DFT results

[ωB97M-V//r2SCAN+rVV10] a-HfO2/O-MoH(C5H5)2* with 6.7 OH nm⁻², formed via O-H* + MoCp2H2 → O-MoH(C5H5)2* + H2, reaction MoH(C5H5)2* + H2 → MoH2(C5H5)* + CpH, supercell area of 1.19 nm² (remark: not checked against measurements; one patch of a glass that a learned potential made; the reference surface relaxed to a lower form): reaction energy (from the separated reactants to the adsorbed products) = 0.62 eV, reaction energy (from the separated reactants to the separated products) = 1.53 eV, reaction energy (from the separated reactants to the separated products, with the surface annealed) = 0.90 eV, desorption energy of the gaseous product = 0.91 eV
[rev-vdW-DF2//r2SCAN+rVV10] ruthenium (0001) surface with an ordered (2×2) oxygen adlayer in hcp hollows at 1/4 monolayer coverage, reaction [C4H9S]* + HfCl4 → Cl* + [C4H9S]HfCl3* at a full inhibitor layer of butanethiol (bound by BuSH → C4H9S* + ½ H2; 5.7 per nm²), less one molecule per cell,, supercell area of 1.76 nm² (remark: not checked against measurements; the reference layer relaxed to a lower form): reaction energy (from the separated reactants to the adsorbed products) = 0.05 eV, reaction energy (from the separated reactants to the separated products) = 1.80 eV
[HSE06-D3(BJ)//r2SCAN+rVV10] non-crystalline SiO2 with 4.1 surface OH groups per square nanometer, reaction Ir(MeCp)(chd) → Ir(MeCp)* + chd (Ir(MeCp)(chd) = (1,3-cyclohexadiene)(methylcyclopentadienyl)iridium), supercell area of 1.45 nm² (remark: not checked against measurements; one patch of a glass that a learned potential made; the slab has a lower form): reaction energy (from the separated reactants to the separated products) = 3.25 eV, reaction energy (from the separated reactants to the separated products, with the surface annealed) = 2.79 eV
[optB88-vdW//r2SCAN+rVV10] clean tungsten (110) surface, reaction AlMe2(OiPr) → AlMe(OiPr)* + Me* (AlMe2(OiPr) = isopropoxodimethylaluminium) at a full inhibitor layer of butanethiol (bound by BuSH → C4H9S* + ½ H2; 6.1 per nm²), less one molecule per cell,, supercell area of 1.48 nm² (remark: not checked against measurements; the inhibitors move aside, over an unknown barrier; the reference layer relaxed to a lower form): reaction energy (from the separated reactants to the adsorbed products) = -0.66 eV
[rev-vdW-DF2//r2SCAN+rVV10] clean copper (111) surface, reaction [C6H6N]* + Si(NCO)4 → NCO* + [C6H6N]Si(NCO)3 at a full inhibitor layer of aniline (bound by aniline → C6H6N* + ½ H2; 5.4 per nm²), less one molecule per cell,, supercell area of 1.48 nm² (remark: not checked against measurements): reaction energy (from the separated reactants to the adsorbed products) = -0.68 eV, reaction energy (from the separated reactants to the separated products) = -0.16 eV
[r2SCAN+rVV10] bare TiN(100), reaction Mo(CO)6 → Mo(CO)5* + CO* at a full inhibitor layer of 1,3-dimethylimidazol-2-ylidene (bound by IMe → C5H7N2* + ½ H2; 3.4 per nm²), less one molecule per cell,, 1.78 nm² cell (remark: not checked against measurements): reaction energy (from the separated reactants to the adsorbed products) = -1.01 eV
[rev-vdW-DF2//r2SCAN+rVV10] Si(100)-(2×1) with two Cl per dimer, one on each dimer atom, reaction Cl* + Hf(NEtMe)4 → NEtMe* + HfCl(NEtMe)3 (Hf(NEtMe)4 = tetrakis(ethylmethylamido)hafnium), supercell area of 1.18 nm² (remark: not checked against measurements; the gaseous product is hardly bound there): reaction energy (from the separated reactants to the adsorbed products) = 0.35 eV
[rev-vdW-DF2//r2SCAN+rVV10] bare Mo(110), reaction MoF6 → MoF4* + F* + F* at a full inhibitor layer of 3-hexyne (bound by hexyne → C6H9* + ½ H2; 3.3 per nm²), 1.54 nm² cell (remark: not checked against measurements; other bonds change too; the inhibitors move aside, over an unknown barrier): reaction energy (from the separated reactants to the adsorbed products) = -0.66 eV